* an O vacancy with added H near the interface of HfO2 on Ge(001), 0.4 Å into the amorphous HfO2 from interface 1, the upper (001) face of Ge against HfO2: TASK (remark: one site in one model; the passivant doesn't stay bonded at the defect; includes a wider rearrangement of the stack; the same calculation in HSE06 missed its lab check) (+3/+1) charge transition level above the Ge VBM 0.16 eV, (+1/-1) charge transition level above the Ge VBM 0.69 eV